Computed values

When the reaction [C2H3O2]* + MoO2Cl2 → Cl* + [C2H3O2]MoO2Cl* at a full inhibitor layer of acetic acid (bound by AcOH + OH* → C2H3O2* + H2O; 5.7 per nm²), less one molecule per cell, on wurtzite CoO(0001) with 5.7 bridging OH per nm² (a model of native cobalt oxide) (surface cell area 1.40 nm²) is calculated with r²SCAN+rVV10 (remark: not checked against measurements; from a constrained structure, not a true saddle), the transition-state energy relative to the separated reactants is -0.60 eV and the reaction barrier from the adsorbed state is 1.25 eV.

We ran optB88-vdW//r²SCAN+rVV10 on the reaction O-[C3H9Si]* + Hf(NMe2)4 → O-Hf(NMe2)3* + [C3H9Si]NMe2 (Hf(NMe2)4 = tetrakis(dimethylamido)hafnium) at a full inhibitor layer of (dimethylamino)trimethylsilane (bound by SiMe3(NMe2) + H* → SiC3H9* + C2H7N; 2.7 per nm²) on a-Al₂O₃ (7.2 OH/nm²) (surface cell area 1.11 nm²) (remark: not checked against measurements; from a constrained structure, not a true saddle; one patch of a glass that a learned potential made; the slab has a lower form; the true top may be higher) and found that its transition-state energy relative to the separated reactants is 1.21 eV and its reaction barrier from the adsorbed state is 2.28 eV.

We ran optB88-vdW//r²SCAN+rVV10 on the reaction Ru(dmbd)(CO)3 → Ru(dmbd)(CO)2* + CO* (Ru(dmbd)(CO)3 = tricarbonyl(2,3-dimethylbutadiene)ruthenium) at a full inhibitor layer of acetylacetone (enol) (bound by Hacac → C5H7O2* + ½ H2; 3.4 per nm²) on clean TiN(100) (surface cell area 1.78 nm²) (remark: not checked against measurements; from a constrained structure, not a true saddle) and found that its transition-state energy relative to the separated reactants is 3.21 eV and its increase in TS energy caused by the inhibitor, relative to the uninhibited surface, each at its best site is 4.05 eV.

We ran r²SCAN+rVV10 on the reaction Ga-O + H2 → Ga-H + H-O of one molecule with one Ga-O bond in amorphous InGaZnO4 (at one 2.13 Å bond picked for a low transition state, with the attacked Ga bonded to 5 O, and the leaving O to 2 Zn, 1 In and 1 Ga at angles of 93°, 121° and 129° to the bond) (remark: barely checked against measurements; a learned potential made the glass; probably about 0.2 eV too low, to judge by coupled cluster on molecules; the search is unsure in glasses with a metal; reducing the cations instead may be far more favourable) and found that its barrier height ΔE‡ relative to the infinitely separated molecule and glass is 1.00 eV and its reaction barrier measured from the molecule's most stable state beside the bond is 0.49 eV.

When the reaction O-H* + MoCl5 → O-MoCl4* + HCl at a full inhibitor layer of acetic acid (bound by AcOH + OH* → C2H3O2* + H2O; 4.5 per nm²), less one molecule per cell, on hydroxylated m-ZrO₂(1̄11) surface (4.5 bridging OH/nm²) (surface cell area 1.33 nm²) is calculated with r²SCAN+rVV10 (remark: not checked against measurements; an unconfirmed saddle), the transition-state energy relative to the separated reactants is -0.52 eV, the reaction barrier from the adsorbed state is 0.47 eV and the increase in TS energy caused by the inhibitor, relative to the uninhibited surface, each at its best site is 1.57 eV.

We ran rev-vdW-DF2//r²SCAN+rVV10 on the reaction Ru(tmm)(CO)3 → Ru(tmm)(CO)2* + CO (Ru(tmm)(CO)3 = tricarbonyl(trimethylenemethane)ruthenium) at a full inhibitor layer of trimethoxy(propyl)silane (bound by Si(nPr)(OMe)3 + H* → SiC5H13O2* + CH4O; 2.5 per nm²), less one molecule per cell, on a-HfO₂ (6.7 OH/nm²) (surface cell area 1.19 nm²) (remark: not checked against measurements; one patch of a glass that a learned potential made) and found that its transition-state energy relative to the separated reactants is 1.57 eV, its reaction barrier from the adsorbed state is 2.18 eV, its increase in TS energy caused by the inhibitor, relative to the uninhibited surface, each at its best site is 0.68 eV, its final-state energy with products adsorbed, relative to reactants at infinite separation is 1.28 eV and its reaction energy including product desorption, relative to the separated reactants is 1.41 eV.

When the reaction [C2H5O]* + HfCp(NMe2)3 → NMe2* + [C2H5O]Hf(C5H5)(NMe2)2 (HfCp(NMe2)3 = (cyclopentadienyl)tris(dimethylamido)hafnium) at a full inhibitor layer of ethanol (bound by EtOH → C2H5O* + ½ H2; 4.7 per nm²) on clean Cu(111) (surface cell area 1.48 nm²) is calculated with optB88-vdW//r²SCAN+rVV10 (remark: not checked against measurements; an unconfirmed saddle), the transition-state energy relative to the separated reactants is 0.32 eV and the reaction barrier from the adsorbed state is 1.11 eV.

We ran r²SCAN+rVV10 on the reaction Mo(CO)6 → Mo(CO)5* + CO at a full inhibitor layer of 1,2,4-triazole (bound by triazole + NH2* → C2H2N3* + NH3; 3.4 per nm²) on amorphous Si₃N₄ with 4.3×10¹⁴ cm⁻² NH₂ and 4.3×10¹⁴ cm⁻² NH (surface cell area 1.16 nm²) (remark: not checked against measurements; its edge-sharing tetrahedra may be unusually reactive; one patch of a glass that a learned potential made; the slab has a lower form) and found that its transition-state energy relative to the separated reactants is 1.07 eV, its reaction barrier from the adsorbed state is 1.73 eV, its increase in TS energy caused by the inhibitor, relative to the uninhibited surface, each at its best site is 0.53 eV, its final-state energy with products adsorbed, relative to reactants at infinite separation is 0.82 eV and its reaction energy including product desorption, relative to the separated reactants is 0.96 eV.

We ran rev-vdW-DF2//r²SCAN+rVV10 on the reaction MoCl5 → MoCl4* + Cl* at a full inhibitor layer of acetylacetone (enol) (bound by Hacac → C5H7O2* + ½ H2; 2.5 per nm²) on clean Ru(0001) (surface cell area 1.57 nm²) (remark: not checked against measurements; from a constrained structure, not a true saddle; its electronic state is in doubt; the inhibitors move aside, over an unknown barrier; the top may be a constrained point on the way into the layer) and found that its transition-state energy relative to the separated reactants is -0.82 eV and its increase in TS energy caused by the inhibitor, relative to the uninhibited surface, each at its best site is 4.26 eV.

We ran rev-vdW-DF2//r²SCAN+rVV10 on the reaction HfCp(NMe2)3 → C11H22HfN3* + H* (by C-H scission; HfCp(NMe2)3 = (cyclopentadienyl)tris(dimethylamido)hafnium) at a full inhibitor layer of trimethoxy(phenyl)silane (bound by SiPh(OMe)3 → SiC9H13O3* + ½ H2; 1.3 per nm²) on clean W(110) (surface cell area 1.48 nm²) (remark: not checked against measurements) and found that its transition-state energy relative to the separated reactants is -0.11 eV, its reaction barrier from the adsorbed state is 0.93 eV and its increase in TS energy caused by the inhibitor, relative to the uninhibited surface, each at its best site is 2.56 eV.

We ran optB88-vdW//r²SCAN+rVV10 on the reaction Mo(cht)(CO)3 → Mo(cht)(CO)2* + CO (Mo(cht)(CO)3 = tricarbonyl(cycloheptatriene)molybdenum) at a full inhibitor layer of acetic acid (bound by AcOH + OH* → C2H3O2* + H2O; 3.4 per nm²) on amorphous SiO2 with 4.1 OH per nm² (1.45 nm² cell) (remark: not checked against measurements; a spectator ligand has slipped on or left its metal; a structure isn't fully relaxed; from a constrained structure, not a true saddle; one patch of a glass that a learned potential made; the slab has a lower form) and found that its transition-state energy relative to the separated reactants is 1.28 eV, its reaction barrier from the adsorbed state is 2.23 eV and its increase in TS energy caused by the inhibitor, relative to the uninhibited surface, each at its best site is 0.87 eV.

We ran r²SCAN+rVV10 on the reaction O-H* + Hf(NMe2)4 → O-Hf(NMe2)3* + HNMe2 (Hf(NMe2)4 = tetrakis(dimethylamido)hafnium) at a full inhibitor layer of bis(dimethylamino)dimethylsilane (bound by SiMe2(NMe2)2 + 2 H* → SiC4H13N* + C2H7N; 2.0 per nm²), less one molecule per cell, on amorphous WO₃ surface bearing 4.1 OH groups per square nanometer, a model of the native oxide on W metal (surface cell area 1.46 nm²) (remark: not checked against measurements; from a constrained structure, not a true saddle; one patch of a glass that a learned potential made; the true top may be higher) and found that its transition-state energy relative to the separated reactants is -0.12 eV, its reaction barrier from the adsorbed state is 0.82 eV and its increase in TS energy caused by the inhibitor, relative to the uninhibited surface, each at its best site is 1.28 eV.

When the reaction HfCpCl3 → C5H4Cl3Hf* + H* (by C-H scission; HfCpCl3 = trichloro(cyclopentadienyl)hafnium) on bare Mo(110) (1.12 nm² cell) is calculated with optB88-vdW//r²SCAN+rVV10 (remark: r2SCAN+rVV10 missed its lab check on barriers; a lower path may exist; other bonds change too), the transition-state energy relative to the separated reactants is -2.32 eV.

We ran optB88-vdW//r²SCAN+rVV10 on the reaction O-H* + Hf(OtBu)4 → O-Hf(OtBu)3* + tBuOH (Hf(OtBu)4 = tetrakis(tert-butoxo)hafnium) on Cu2O(100) with 5.6 bridging OH per nm² (a model of copper's native oxide) (1.43 nm² cell) (remark: r2SCAN+rVV10 missed its lab check on barriers; crowded by its periodic images) and found that its transition-state energy relative to the separated reactants is -1.10 eV.

We ran HSE06-D3(BJ)//r²SCAN+rVV10 on the reaction Si-H* + Hf(MeCp)2Me2 → Si-Hf(MeCp)2Me* + CH4 (Hf(MeCp)2Me2 = dimethylbis(methylcyclopentadienyl)hafnium) on H-terminated Si(100)-(2×1), one H per surface dimer atom (surface cell area 1.18 nm²) (remark: r2SCAN+rVV10 missed its lab check on barriers) and found that its transition-state energy relative to the separated reactants is 0.21 eV.

When the reaction Ta-O + H2 → Ta-H + H-O of one molecule with one Ta-O bond in amorphous Ta2O5 (lowest found in a search over such bonds) is calculated with rev-vdW-DF2 on r²SCAN+rVV10 geometries (remark: barely checked against measurements; a learned potential made the glass; probably about 0.2 eV too low, to judge by coupled cluster on molecules; the search is unsure in glasses with a metal; reducing the cations instead may be far more favourable; the attacked bond doesn't fully break), the barrier height ΔE‡ relative to the infinitely separated molecule and glass is 0.71 eV.

When the reaction MoO2Cl2 → MoO2Cl* + Cl* at a full inhibitor layer of ethanol (bound by EtOH → C2H5O* + H*; 5.1 per nm²) on bare C54 TiSi₂(001) surface (surface cell area 1.57 nm²) is calculated with optB88-vdW//r²SCAN+rVV10 (remark: not checked against measurements; from a constrained structure, not a true saddle; the slab has a lower form; the top may be a constrained point on the way into the layer), the transition-state energy relative to the separated reactants is -0.32 eV.

We ran r²SCAN+rVV10 on the reaction B-N + H2O → B-OH + H-N of one molecule with one B-N bond in a-SiBCN containing 8 at.% H (Si₂₈B₂₄N₅₄C₈H₁₀ cell) (lowest-lying among such bonds considered) (remark: barely checked against measurements; the glass is a bond-switching model; this glass's gap and easiest reactions may be those of defects; probably about 0.2 eV too low, to judge by coupled cluster on molecules; the attacked bond doesn't fully break) and found that its barrier height ΔE‡ relative to the infinitely separated molecule and glass is -0.30 eV.

We ran PBE0-D3(BJ) on r²SCAN+rVV10 geometries on the reaction Si-O + H2 → Si-H + H-O of one molecule with one Si-O bond in fluorosilicate glass (SiOF) with 7% F (modelled as Si36F8O68) (at one 1.62 Å bond picked as typical, with the attacked Si bonded to 4 O, and the leaving O to 2 Si at an angle of 142° to the bond) (remark: barely checked against measurements; the glass is a bond-switching model; probably about 0.2 eV too low, to judge by coupled cluster on molecules) and found that its barrier height ΔE‡ relative to the infinitely separated molecule and glass is 2.57 eV and its reaction barrier measured from the molecule's most stable state beside the bond is 2.72 eV.

When the reaction Si-Si + HCl → Si-Cl + H-Si of one molecule with one Si-Si bond in amorphous hydrogenated silicon carbide (a-SiC:H) containing 42 at.% hydrogen (Si₄₀C₄₄H₆₀ model) (3-bond average, typical sites) is calculated with rev-vdW-DF2 on r²SCAN+rVV10 geometries (remark: barely checked against measurements; the glass is a bond-switching model; probably about 0.2 eV too low, to judge by coupled cluster on molecules; many such bonds gave no path), the barrier height ΔE‡ relative to the infinitely separated molecule and glass is 1.61 eV and the reaction barrier measured from the molecule's most stable state beside the bond is 1.43 eV.

We ran PBE0-D3(BJ) on r²SCAN+rVV10 geometries on the reaction Si-O + HF → Si-F + H-O of one molecule with one Si-O bond in amorphous Si₄O₅N₂ network (scission of a representative 1.59 Å bond, with 4 O around the attacked silicon and 2 Si subtending 128° at the leaving oxygen) (remark: barely checked against measurements; a learned potential made the glass; probably about 0.2 eV too low, to judge by coupled cluster on molecules; the attacked bond doesn't fully break; a higher saddle may lie on the way) and found that its barrier height ΔE‡ relative to the infinitely separated molecule and glass is 1.28 eV and its reaction barrier measured from the molecule's most stable state beside the bond is 1.58 eV.

When the reaction In-O + H2O → In-OH + H-O of one molecule with one In-O bond in amorphous In₂O₃ network (single representative site, r(In–O) = 2.23 Å, 6 O on the attacked In, 4 In on the leaving O, angles to the bond 101°/103°/114°) is calculated with rev-vdW-DF2 on r²SCAN+rVV10 geometries (remark: barely checked against measurements; a learned potential made the glass; other bonds change too; probably about 0.2 eV too low, to judge by coupled cluster on molecules; the search is unsure in glasses with a metal; includes a lasting rearrangement of the glass), the barrier height ΔE‡ relative to the infinitely separated molecule and glass is 1.74 eV.